Simulation summary

Compound, Space group, Theory, Volume per atom [Å³ per atom]
ordered InGa0.5Al0.5Se3, P-6m2, PBE, 25.7